Computed values

| Compound | Space group | Functional | Optical reflectivity R at 450 nm [%] | Optical reflectivity R at 550 nm [%] | Optical reflectivity R at 633 nm [%] | Optical reflectivity R at 650 nm [%] |
|---|---|---|---|---|---|---|
| PtMoHf₂ | Fm3̄m, No. 225 | r2SCAN meta-GGA | 47 | 52 | 58 | 58 |